Computed values

1. SnB₄O₇ (Pmn2₁): DFT-r2SCAN mean electron mass 0.68 m_e